Relaxed structures from a DFT study of the gas-phase ligand exchange Mo(CH3)3F3 + Al(CH3)3 → Mo(CH3)4F2 + Al(CH3)2F

They can include metastable forms and fragments. Learned potentials proposed many of the starting structures.

A free molecule (4 C, 2 F, 12 H and 1 Mo atoms, singlet), relaxed in ωB97X-D3(BJ):
19
pbc="F F F"
Mo -0.432 0.175 -0.591
C -1.086 -1.469 0.599
H -2.183 -1.453 0.485
H -0.812 -1.512 1.657
H -0.697 -2.355 0.068
C 1.215 0.434 -1.865
H 1.839 -0.46 -1.991
H 1.834 1.293 -1.57
H 0.7 0.665 -2.814
C -0.911 1.115 1.26
H -0.374 2.078 1.201
H -1.992 1.321 1.19
H -0.676 0.608 2.199
C 1.278 -0.276 0.647
H 1.969 0.581 0.603
H 1.072 -0.512 1.697
H 1.782 -1.138 0.182
F -1.185 1.794 -1.133
F -1.341 -0.889 -1.823

The products' complex (1 Al, 6 C, 3 F, 18 H and 1 Mo atoms, singlet), relaxed in ωB97X-D3(BJ):
29
pbc="F F F"
Mo -0.02 -0.584 -0.828
C -1.711 -1.816 -0.52
H -1.256 -2.803 -0.33
H -2.224 -1.493 0.392
H -2.406 -1.884 -1.366
C 0.342 0.785 -2.399
H -0.349 0.721 -3.248
H 0.375 1.799 -1.987
H 1.36 0.51 -2.724
C -0.098 -1.791 -2.583
H -0.125 -2.843 -2.264
H -0.956 -1.585 -3.237
H 0.835 -1.628 -3.142
F 1.536 -1.417 -0.282
F 1.124 1.026 0.144
F -0.209 -0.661 1.363
Al 0.883 0.67 1.893
C 2.509 -0.034 2.698
H 3.273 0.754 2.824
H 2.317 -0.452 3.702
H 2.957 -0.834 2.086
C -1.528 0.887 -0.441
H -2.076 0.676 0.483
H -2.205 0.795 -1.309
H -1.11 1.899 -0.4
C -0.155 2.099 2.727
H 0.456 3.01 2.848
H -1.057 2.384 2.161
H -0.484 1.808 3.74

An intermediate (1 Al, 6 C, 3 F, 18 H and 1 Mo atoms, singlet), relaxed in ωB97X-D3(BJ):
29
pbc="F F F"
Mo 0.413 -0.551 -0.77
C 2.477 -0.905 -0.347
H 3.053 -0.959 -1.281
H 2.838 -0.059 0.251
H 2.599 -1.84 0.217
C -0.476 -0.316 -2.698
H -1.345 -0.989 -2.732
H -0.813 0.727 -2.722
H 0.21 -0.527 -3.527
C 0.977 -2.304 -1.906
H 1.709 -2.078 -2.692
H 1.406 -3.03 -1.202
H 0.074 -2.737 -2.354
F 1.114 1.109 -1.161
F -0.7 -1.772 0.025
F -1.404 0.684 -0.512
Al -1.23 1.161 1.17
C -2.658 0.327 2.206
H -2.681 -0.767 2.06
H -2.557 0.514 3.29
H -3.647 0.714 1.908
C -0.699 3.029 1.327
H 0.121 3.277 0.632
H -0.355 3.272 2.347
H -1.538 3.711 1.103
C 0.626 0.115 1.546
H 0.014 0.219 2.47
H 1.427 0.861 1.619
H 1.046 -0.883 1.734

The reactants' complex (1 Al, 6 C, 3 F, 18 H and 1 Mo atoms, singlet), relaxed in ωB97X-D3(BJ):
29
pbc="F F F"
Mo 0.425 -0.122 -1.477
C 2.531 -0.516 -1.731
H 2.953 0.268 -2.378
H 2.749 -1.501 -2.157
H 2.993 -0.444 -0.737
C 0.646 -1.025 -3.374
H 1.13 -0.379 -4.116
H -0.438 -1.107 -3.595
H 1.095 -2.023 -3.348
C 1.366 1.368 -0.369
H 1.656 0.878 0.572
H 0.538 2.065 -0.165
H 2.215 1.869 -0.846
F 0.344 -1.806 -0.8
F -0.331 1.169 -2.514
F -1.117 0.14 -0.221
Al -1.403 0.103 1.702
C 0.362 -0.526 2.368
H 0.883 -1.239 1.704
H 1.066 0.29 2.612
H 0.197 -1.076 3.312
C -1.799 2.012 2.007
H -0.953 2.678 1.757
H -2.67 2.359 1.424
H -2.036 2.201 3.07
C -2.87 -1.203 1.804
H -3.762 -0.88 1.238
H -2.572 -2.192 1.412
H -3.198 -1.363 2.847
